Computed values

According to r2SCAN-D4//ωB97X-D3(BJ), the gas-phase ion-pair formation e⁻ + AsH2(OtBu) → AsH2⁻ + OtBu⁺ (rearranged) + e⁻ (remark: not checked against measurements) has a 0 K thermochemical threshold energy of 7.35 eV.
At the B2GP-PLYP-D3(BJ)//ωB97X-D3(BJ) level, the gas-phase ion-pair formation e⁻ + CClBr → CCl⁺ + Br⁻ + e⁻ (remark: not checked against measurements) shows a 0 K thermochemical threshold energy of 8.19 eV.
According to r2SCAN-D4//ωB97X-D3(BJ), the gas-phase electron-impact dissociative ionization TiH2F2 + e⁻ → H⁺ + TiHF2 + 2e⁻ (remark: not checked against measurements) has a 0 K thermochemical threshold energy of 16.14 eV.
According to B2GP-PLYP-D3(BJ)//ωB97X-D3(BJ), the gas-phase dissociative electron attachment e⁻ + MgO → Mg + O⁻ (remark: not checked against measurements) has a 0 K thermochemical threshold energy of 0.85 eV.
At the B2GP-PLYP-D3(BJ)//ωB97X-D3(BJ) level, the gas-phase dissociative ionization e⁻ + Ag(Me-amd) → Ag + Me-amd⁺ (rearranged) + 2 e⁻ (Me-amd: N,N'-dimethylacetamidinato) (remark: not checked against measurements) shows a 0 K thermochemical threshold energy of 10.12 eV.
At the B2GP-PLYP-D3(BJ)//ωB97X-D3(BJ) level, the gas-phase electron-impact dissociative ionization MnF3 + e⁻ → F⁺ + MnF2 + 2e⁻ (remark: not checked against measurements) shows a 0 K thermochemical threshold energy of 20.30 eV.
According to B2GP-PLYP-D3(BJ)//ωB97X-D3(BJ), the gas-phase ion-pair formation e⁻ + In(SiMe3)Cl2 → InCl2⁻ + SiMe3⁺ + e⁻ (remark: not checked against measurements) has a 0 K thermochemical threshold energy of 5.71 eV.
At the ωB97M-V//ωB97X-D3(BJ) level, the gas-phase ion-pair formation e⁻ + butyrolactone → C4H5O2⁺ (SMILES O=C1[CH]CCO1) (rearranged) + H⁻ + e⁻ (parent molecule: γ-butyrolactone) (remark: not checked against measurements) shows a 0 K thermochemical threshold energy of 11.62 eV.
At the B2GP-PLYP-D3(BJ)//ωB97X-D3(BJ) level, the gas-phase dissociative electron attachment e⁻ + MoO2HCl → MoO2Cl + H⁻ (remark: not checked against measurements) shows a 0 K thermochemical threshold energy of 2.48 eV.
According to B2GP-PLYP-D3(BJ)//ωB97X-D3(BJ), the gas-phase electron-impact dissociative ionization WOBr3 + e⁻ → Br⁺ + WOBr2 + 2e⁻ (remark: not checked against measurements; a ground state's spin is unsure) has a 0 K thermochemical threshold energy of 15.04 eV.
According to B2GP-PLYP-D3(BJ)//ωB97X-D3(BJ), the gas-phase electron-impact dissociative ionization HI + e⁻ → H⁺ + I + 2e⁻ (remark: not checked against measurements) has a 0 K thermochemical threshold energy of 16.44 eV.
At the ωB97M-V//ωB97X-D3(BJ) level, the gas-phase dissociative ionization e⁻ + Al(nPr)Cl → AlCl⁺ + nPr + 2 e⁻ (remark: not checked against measurements) shows a 0 K thermochemical threshold energy of 10.43 eV.